1. reconstructed, initially clean β-Si3N4(0001) slab with 3 Cl substituted for each of 0.7 N atoms per nm², reaction N(surface) + 3 HCl(g) → 3 Cl(surface) + NH3(g), 1.50 nm² cell: rev-vdW-DF2//r2SCAN+rVV10 (remark: not checked against measurements; a rebuilt layer, which a real surface needn't reach; its edge-sharing tetrahedra may be unusually reactive) mean reaction energy (from zero up to this coverage) -5.92 eV
2. 4H-SiC in P63mc, Zn on C's site, 4H polytype, hexagonal (h) C site, charge +1, 3 unpaired electrons, no free-carrier scattering, 1e20 defects/cm³, averaged over directions: PBEsol (partly with r2SCAN force constants) + T-matrix and Boltzmann transport (remark: the same calculation in r2SCAN missed its lab check on dopants that give free carriers; leaves out scattering by the defect's spin or reorientation; from a small supercell, whose images affect the defect strongly) lattice thermal conductivity at 300 K (with only the defect's mass change) 206 W/(m K)
3. bimolecular gas-phase exchange Pt(CH2CHCH2)2 + AlCl3 → Pt(CH2CHCH2)Cl + Al(CH2CHCH2)Cl2: PW6B95-D3(BJ)//ωB97X-D3(BJ) (remark: not checked against measurements) transition-state enthalpy at 298 K (relative to the separated reactants, singlet path, step 1 of 2) -43.2 kJ/mol
4. bimolecular gas-phase exchange MoO2I2 + SiH(CH3)3 → MoH(O)2I + SiI(CH3)3: r2SCAN-D4//ωB97X-D3(BJ) (remark: not checked against measurements) activation enthalpy at 298 K (from separated reactants, singlet path) 83.1 kJ/mol
5. molybdenum (321) surface with adsorbed SiH, 1.11 nm² cell: RPBE//rev-vdW-DF2 mean formation energy per adsorbate (11.7 per nm², against SiH4(g) and H2(g)) -1.01 eV, mean formation energy per adsorbate (12.6 per nm², against SiH4(g) and H2(g)) -0.92 eV
6. H-terminated Si(110) (one H per top-layer Si atom), C atom (in C5H9O2; bonded to H and 2 C) of reacted acetylacetone (enol) (turned into C5H9O2 (with H from the slab, on Si)), coverage 0.80 per nm²: r2SCAN+rVV10 (remark: other products may be lower) bond length C-H 1.08 Å, shortest bond length C-C 1.34 Å, longest bond length C-C 1.50 Å, height above the adsorbate-free surface's top heavy atom 3.2 Å
7. clean TiN(100), reaction Hf(MeCp)2Me(OMe) → Hf(MeCp)2Me* + OMe* (Hf(MeCp)2Me(OMe) = methoxo(methyl)bis(methylcyclopentadienyl)hafnium), 1.16 nm² cell: r2SCAN+rVV10 (remark: this method missed its lab check on barriers) activation barrier (from the adsorbed state) 0.99 eV, transition-state energy (relative to the separated reactants) -0.42 eV
8. a-HfO2 with an OH site density of 6.7 sites/nm², methoxo(methyl)bis(methylcyclopentadienyl)hafnium adsorbed on a full inhibitor layer of (dimethylamino)trimethylsilane (bound by SiMe3(NMe2) + H* → SiC3H9* + C2H7N; 2.5 per nm²), less one molecule per cell,, 1.19 nm² cell: r2SCAN+rVV10 (remark: not checked against measurements; one patch of a glass that a learned potential made) molecular adsorption energy (negative if bound) -1.13 eV